r²SCAN+SOC predicts that the Cd_Cu defect in Zn₃CuPt [C2/c, No. 15] (1/6 substitution) has a density of states within about 0.4 eV of the Fermi level of 0.273 states/eV per atom. GGA-PBEsol gives the (11-20) surface of Hg2Zn3Se2Te3 [R3m] (4.3 Å film) an ionization energy of 5.37 eV. r2SCAN meta-GGA gives the V_Nb⁰ defect (next to 4 C and 2 N) in Nb₃TiC₂N₂ [I4/mmm, No. 139] (periodic cell with 32 atoms) a density of states within about 0.4 eV of the Fermi level of 0.328 states/eV per atom. WC predicts that the Ca₂BN₂F (0 0 1) surface [Pnma, No. 62] (5.0 Å thin film) has an ionization energy of 3.16 eV. GGA-PBEsol gives a neutral Pt interstitial in Pt2B [Fddd] (24-atom cell) a density of states within about 0.4 eV of the Fermi level of 0.369 states/eV per atom. r²SCAN+SOC predicts that Pd₂ScMg₂ [P3̄m1, No. 164] has a density of states within about 0.2 eV of the Fermi level of 0.531 states/eV per atom. PET-OMat-S (machine-learned potential) predicts that Cu3AuAg2Zn8 [Pm] has a shear modulus (Hill average) of 24.88 GPa, a Young's modulus (Hill average) of 67.43 GPa, a highest zone-centre vibration of the computed cell of 216.2 cm⁻¹, a Poisson's ratio (Hill average) of 0.355, a longitudinal speed of sound in a polycrystal of 3.586 km/s and a transverse speed of sound in a polycrystal of 1.698 km/s. GGA-PBEsol gives Ni₂NbTe₂Se [P1̄, No. 2] a density of states within about 0.4 eV of the Fermi level of 0.607 states/eV per atom. HSE06 hybrid DFT predicts that a neutral Ga interstitial in InGa7P2As6 [Cmm2] (32-atom cell) has a calculated widest gap near the Fermi level of 0.643 eV and a calculated gap between filled and empty levels of 0.000 eV. HSE06+D3(BJ) gives a free-standing 2D crystal of PtHfSe₂Te₂ [Cm, No. 8] (2 ML) a calculated band gap of 0.46 eV. r2SCAN meta-GGA predicts that the Hg_Ga defect in Ga₂Cu₉Sc [C2/m, No. 12] (1/6 substitution) has a density of states within about 0.4 eV of the Fermi level of 0.445 states/eV per atom. In the lab, undoped Sb2Te3 (rhombohedral, R-3m) shows a band gap of 0.3 eV. HSE12 predicts that the Ga_Sb defect in tellurantimony (antimony telluride) (1/14 substitution) has a calculated widest gap near the Fermi level of 0.514 eV and a calculated gap between filled and empty levels of 0.514 eV.